According to r²SCAN+rVV10 with HSE06 band edges, the Rh (111)–monolayer α-In2Se3 (octahedral In down) interface (remark: this method failed a lab check: a barrier's change between two contacts, against spectra) has an electron barrier of -0.318 eV and a hole barrier of 1.856 eV.
According to r²SCAN with HSE06 band edges, a film of Mo2B on N-terminated diamond (100) (remark: this method failed its lab check) has an electron barrier of 2.89 eV and a hole barrier of 2.41 eV.
At the r²SCAN+rVV10 with HSE06 band edges level, the VSe2–monolayer TiS3 interface (remark: this method failed a lab check: a barrier's change between two contacts, against spectra) shows an electron barrier of 0.504 eV and a hole barrier of 0.612 eV.
According to r²SCAN with HSE06 band edges, PtSb on SiGe(110) (remark: this method failed its lab check) has an electron barrier of 0.83 eV and a hole barrier of 0.21 eV.
According to r²SCAN+rVV10 with HSE06 band edges, P42/mnm IrO2(100) on P212121 Ag2GeO3(011) (remark: this method failed a lab check: a barrier's change between two metals on one substrate) has an electron barrier of 0.13 eV and a hole barrier of 1.11 eV.
At the r²SCAN+rVV10 with HSE06 band edges level, Pm-3m TbZn(100) on P6322 CaTa4O11(11-22) (remark: this method failed a lab check: a barrier's change between two metals on one substrate; 4f levels left out) shows an electron barrier of 0.83 eV and a hole barrier of 4.12 eV.
According to r²SCAN+rVV10 with HSE06 band edges, a film of P6_3/mmc Ru (0001) on I-42d CuGaS2 (103) (remark: this method failed a lab check: a barrier's change between two metals on one substrate) has an electron barrier of 0.96 eV and a hole barrier of 1.22 eV.
At the r²SCAN+rVV10 with HSE06 band edges level, a film of Fm-3m TbAs (100) on Fd-3m ZnGa2O4 (100) (remark: this method failed a lab check: a barrier's change between two metals on one substrate; 4f levels left out) shows an electron barrier of 0.79 eV and a hole barrier of 3.63 eV.
According to r²SCAN with HSE06 band edges, a film of Ti2Pd on InP (100) (remark: this method failed its lab check) has an electron barrier of 0.41 eV and a hole barrier of 0.92 eV.
According to HSE06, NiSi(010)/Si(001) interface with C substituted for Si (1.69×10¹⁴ cm⁻²) (remark: another sort of site lies lower; an idealized interface; the same calculation in r2SCAN failed its lab check) has an electron barrier of 0.70 eV and a hole barrier of 0.45 eV.
According to HSE06, substitutional Ti on the Ni site at the NiGe(001)/Ge(001) interface (1.03×10¹⁴ cm⁻²) (remark: the Fermi level reaches a band edge; an idealized interface; the same calculation in r2SCAN failed its lab check) has an electron barrier of 0.68 eV and a hole barrier of 0.06 eV.
At the r²SCAN with HSE06 band edges level, a film of TaS2 on SiGe (100) (remark: this method failed its lab check) shows an electron barrier of 0.90 eV and a hole barrier of 0.13 eV.
At the r²SCAN+rVV10 with HSE06 band edges level, the ZrTe2–monolayer PtS2 interface (remark: this method failed a lab check: a barrier's change between two contacts, against spectra) shows an electron barrier of 0.788 eV and a hole barrier of 1.862 eV.
At the r²SCAN+rVV10 with HSE06 band edges level, P63/mmc PtSn(10-10) on Cmcm KCuO2(110) (remark: this method failed a lab check: a barrier's change between two metals on one substrate) shows an electron barrier of 0.55 eV and a hole barrier of 2.39 eV.
According to r²SCAN+rVV10 with HSE06 band edges, the ZrC (100)–monolayer MoTe2 interface (remark: this method failed a lab check: a barrier's change between two contacts, against spectra) has an electron barrier of 0.347 eV and a hole barrier of 1.029 eV.
According to r²SCAN+rVV10 with HSE06 band edges, the TaN (110)–monolayer MoSSe (Se side down) interface (remark: this method failed a lab check: a barrier's change between two contacts, against spectra) has an electron barrier of 0.572 eV and a hole barrier of 1.375 eV.